Simulation summary

Task: estimate the RPBE on r²SCAN geometries result for a vacancy of Ti in amorphous Ti47N33O20 (mean over sites) (remark: not checked against measurements; a learned potential made the glass; sites were chosen for an easy hop of the host's atom).
Answer: vacancy-mediated migration barrier of an adjacent Ti atom into the empty site 0.94 eV